DFT results

HSE06 run on a Si vacancy near the interface of SiO2 on Si(111), 1.5 Å into the Si from interface 2, at a site bonded to 4 Si (remark: one site in one model; the defect moves or rebonds away from this site; includes a wider rearrangement of the stack; this method missed its lab check) finished: effective correlation energy U (charge +1) = 0.28 eV
r2SCAN run on CoSi (space group No. 198), B20 structure, (001)[100] slip system sheared, remaining stresses relaxed finished: shear modulus (at small strain) = 136 GPa
r2SCAN ΔSCF on HSE06 geometries run on HfO₂ on InGa₃Zn₂O₈ (both amorphous), Hf atom (bonded to 5 O at 2.01 to 2.28 Å and 1 Hf at 3.26 Å; 2.1 Å from the defect's centre; 2.5 Å into the amorphous HfO2 from the interface) at an O vacancy (charge 0; 1.1 Å into the amorphous HfO2 from the interface) in a stack (remark: atoms' shifts narrowly missed their lab check; one small model of the interface; the frozen core made Hf's shifts 21% too large in test molecules) finished: core-level Hf 4f binding-energy shift (relative to the mean line inside the amorphous HfO2 without the defect) = -0.72 eV
r2SCAN+rVV10 run on a single In adatom on Al(110) finished: distance to the nearest Al atom (at its lowest site) = 2.91 Å, height above the clean surface's outermost atom (at its lowest site) = 1.72 Å, Bader charge (at its lowest site) = -0.20 e, magnitude of its Hirshfeld spin moment (at its lowest site) = 0.00 μB
ωB97X-V run on the transition state of the gas-phase ligand exchange WH(O)F3 + SiH4 → WH2(O)F2 + SiH3F, singlet path finished: W-F distance (breaking bond) = 2.09 Å, W-F Mayer bond order (breaking bond) = 0.43, Si-H distance (breaking bond) = 1.65 Å, Si-H Mayer bond order (breaking bond) = 0.50, W-H distance (forming bond) = 1.85 Å, W-H Mayer bond order (forming bond) = 0.43
HISS run on an O vacancy with added H near the interface of Hf0.5Zr0.5O2/SiO2 on Si(001), 0.1 Å into the amorphous SiO2 from interface 2, the first interface of SiO2 with Hf0.5Zr0.5O2 (remark: one site in one model; not checked against measurements) finished: passivation reaction energy (negative if exothermic) exchanging atoms with H2 molecules (Fermi level at mid-gap of Si) = -1.07 eV
r2SCAN-D4//ωB97X-D3(BJ) run on BBr(OH)₂ + H₂O → B(OH)₃ + HBr (gas-phase protonolysis) (remark: the same calculation in ωB97M-V missed its lab check on activation energies) finished: activation enthalpy at 298 K (from separated reactants, singlet path) = 20.2 kJ/mol
r2SCAN run on Ga-Zn-O in the amorphous phase (Ga:Zn at. ratio 5:1), O atom (bonded to 2 Ga and 1 Zn; 3.55 Å from the defect) at an O vacancy holding two H (charge 0; as two H on metals; the missing O was bonded to 3 Ga; nearest metals Ga at 1.7 Å, Ga at 1.9 Å, Ga at 2.1 Å, Zn at 2.9 Å and Ga at 3.0 Å) (remark: such values missed their lab check; a learned potential made the glass) finished: quadrupole coupling C_Q of ¹⁷O = 5.40 MHz, field-gradient asymmetry η = 0.81